Calculated properties

* Ag₂SrTe₂ (P3̄m1, #164): rev-vdW-DF2 (remark: without LO-TO splitting) highest Γ-point phonon frequency 127 cm^-1
* CoFe₃Mn (I4mm, #107): DFT (PBEsol) average volume per atom 11 Å^3/atom
* beta-Zn2V2O7 (C2/m), +5.4% shear strain between [010] and [100]: r2SCAN meta-GGA ΔE vs. the undeformed cell 2.183 meV/atom, σ_shear 1.194 GPa
* VMgN₂ (P6₃/mmc, #194): PET-OMat-S (machine-learned potential) average volume per atom 9 Å^3/atom
* VSe₅ (Cmcm, #63), collinear AFM, moments changing sign from one (001) plane to the next: r²SCAN+D3(BJ) (remark: doubtful) average DOS within approximately ±0.4 eV of the Fermi level 0.176 states/eV per atom
* Al₄Co₄NbTaTi₂ (Cm, #8), +3% biaxial strain parallel to (001), zero out-of-plane strain: DFT (PBEsol) average DOS within approximately ±0.4 eV of the Fermi level 0.813 states/eV per atom, ΔE vs. the undeformed cell 27.85 meV/atom, average of the two in-plane principal stresses (tension taken as positive) 10.39 GPa
* Sn₂PtTiS₈ (P2/m, #10): rev-vdW-DF2 (remark: doubtful: the gap is so narrow that the bands may be inverted) hole effective mass mh* harmonically averaged over directions 0.604 m_e
* IrLiS₂ (P3̄m1, #164): r²SCAN+D3(BJ) static dielectric constant 14
* MoWO₆ (R3m, #160), -1% (0001) biaxial strain: HSE06 hybrid DFT effective mass of electrons 0.79 m_e
* C₆H₁₀Br₂N₂Pt (P2₁/c, #14), at a pressure of 4 GPa: HSE06+D3 (remark: doubtful) effective mass of electrons 6.01 m_e
* Sn₂CaTe₃ (P3̄m1, #164): rSCAN E_form -0.8 eV atom⁻¹
* CsRbLaRuO6 (F-43m): MACE-MPA-0 (machine-learned potential) longitudinal sound velocity vl (polycrystalline) 5.105 km/s, polycrystalline transverse sound velocity 2.660 km/s, Debye temperature (elastic) 349.1 K
* Ag₅Mn (Cmmm, #65): DFT (PBEsol) average volume per atom 16 Å^3/atom
* AmO2 (P42/mnm): r2SCAN meta-GGA magnetic moment per atom 1.7 Bohr magnetons per atom
* AlInO₃ (R3c, #161): DFT-LDA hole effective mass mh* harmonically averaged over directions 2.633 m_e
* Mo₁₂As₃P (Fm3̄, #202): SG4 E_form -0.1 eV atom⁻¹
* NbAu₃Te₄ (P4̄3m, #215): DFT (PBEsol) computed energy band gap 1.0 eV
* Ti₂Sb₂TeSe (Imm2, #44), at a pressure of 0.5 GPa: DFT (PBEsol) average volume per atom 21 Å^3/atom
* anatase TiO2 (I41/amd): DFT (PBEsol) polycrystalline transverse sound velocity 3.844 km/s, Debye temperature (elastic) 573.5 K; vs experimental value: TiO2 (rutile, P42/mnm): transverse speed of sound = 5.076 km/s (single crystal, 298 K, Hill average from single-crystal constants, Brillouin scattering), Debye temperature = 780.1 K (298 K, from elastic constants, Hill average of single-crystal elastic constants, ultrasonic pulse)
* Mn₄CrNb₅ (P4/mmm, #123), -1.5% (001) biaxial strain: r2SCAN meta-GGA (remark: doubtful: the run may have ended in a false, metastable or unconverged electronic or spin state) average DOS within approximately ±0.2 eV of the Fermi level 0.545 states/eV per atom, largest atomic spin magnetic moment 0.000 μ_B
* anti-ThCr2Si2-type BiGd₂O₂, shear strain of +1.5% between the [100] and [001] directions: BEEF-vdW computed energy band gap 0.0 eV
* Al₄NiAg₂ (R3̄m, #166): r2SCAN meta-GGA K0 115 GPa
* Co2AgCu3 (P4/mmm): AM05 (remark: doubtful: it includes the strain energy of another functional's geometry) E_form 0.2 eV atom⁻¹
* C₁₂H₁₂S₄ (P2₁/c, #14), at a pressure of 2 GPa: optB88-vdW hole effective mass mh* harmonically averaged over directions 0.744 m_e
* Pb₂PdAgPt₄ (C2/m, #12), at the lattice parameters of Pt₄AgPdGe₂: DFT (PBEsol) average DOS within approximately ±0.2 eV of the Fermi level 0.331 states/eV per atom
* RbCsI₂O₆ (Pm, #6): DFT (PBEsol) average volume per atom 19 Å^3/atom
* vanadium digermanide (Pnma, #62): DFT (PBEsol) average volume per atom 15 Å^3/atom
* Bi₂CdO₆ (P3̄1m, #162): PET-OMat-S (machine-learned potential) K0 89 GPa
* neptunium diarsenide (Cmce, #64): PBEsol+SOC magnetic moment per atom 1.0 Bohr magnetons per atom
* Y₂Ba₂O₅ (P2₁/c, #14): r2SCAN meta-GGA (remark: doubtful: the cell's symmetry or starting geometry may have kept it from a lower structure) average volume per atom 25 Å^3/atom
* Ni₈IrTa₂ (C2/m, #12), +1.5% biaxial strain parallel to (001), zero out-of-plane strain: HSE06 hybrid DFT computed energy band gap 0.0 eV
* Sc₄GaN₅ (R3̄m, #166): PET-OMat-S (machine-learned potential) (remark: without LO-TO splitting) highest Γ-point phonon frequency 652 cm^-1